{"compound": "LaNi2PO", "space_group": "Cmcm, orthorhombic", "method": "HSE", "calculated band gap [eV]": 0.00}
{"compound": "monteponite (CdO)", "expt.": "optical gap 2.3 eV (undoped)", "method": "WC", "calculated band gap [eV]": 0.00}
{"compound": "InAl2B2N5", "space_group": "Imm2, orthorhombic", "system": "ε_[001] = +1.5%, uniaxial", "method": "GGA-PBEsol", "calculated band gap [eV]": 1.97}
{"compound": "Mg3Zn2Sn", "space_group": "P4/mmm, tetragonal", "method": "HSE", "calculated band gap [eV]": 0.00}